crystal; symmetry; system; functional; remark; result
Ti3Ni2Si4; C2/m; -; r2SCAN+rVV10; -; density of states within about 0.2 eV of the Fermi energy 0.451 states/eV per atom
AlCu; -; (010) film, about 8 Å thick (on the ordered crystal's own axes); optB86b-vdW; doubtful; density of states within about 0.2 eV of the Fermi energy 0.392 states/eV per atom
CuAg; P4/mmm; -; DFT-r2SCAN; -; density of states within about 0.2 eV of the Fermi energy 0.272 states/eV per atom
Hf6PtP2; P-62m; (10-10) surface, 19.0 Å film; DFT-r2SCAN; -; density of states within about 0.2 eV of the Fermi energy 0.693 states/eV per atom
NiV(001); P4/nmm; 10.8 Å film; PBEsol+SOC; -; "density of states within about 0.2 eV of the Fermi energy 1.046 states/eV per atom; highest spin moment of any atom 1.352 Bohr magnetons; maximum absolute local orbital moment 0.017 Bohr magnetons"
Co4RuZr5; P4/mmm; -; DFT-HSE06; -; "density of states within about 0.2 eV of the Fermi energy 0.373 states/eV per atom; spin polarisation of the electronic states near the Fermi level 52.76 %; highest spin moment of any atom 1.754 Bohr magnetons"
bcc Sr; -; -; WC; -; "density of states within about 0.2 eV of the Fermi energy 0.840 states/eV per atom; Fermi velocity averaged over the Fermi surface 3.486 10⁵ m/s"
SrCu3Si2; P63/mmc; (10-10) surface, 10.4 Å film; DFT-HSE06; -; density of states within about 0.2 eV of the Fermi energy 0.257 states/eV per atom
InAu2Sb; P4/mmm; (110) surface, 5.6 Å film; MS-B86bl; doubtful; density of states within about 0.2 eV of the Fermi energy 0.427 states/eV per atom
Pt8Ge(001); I4/mmm; 7.9 Å film; DFT-HSE06; -; density of states within about 0.2 eV of the Fermi energy 0.526 states/eV per atom
FeMoTa2(110); Fm-3m; 8.8 Å film; r2SCAN+rVV10; -; density of states within about 0.2 eV of the Fermi energy 0.791 states/eV per atom
Rh4YGe2(001); P4_2/mnm; 9.6 Å film; HISS; -; density of states within about 0.2 eV of the Fermi energy 0.617 states/eV per atom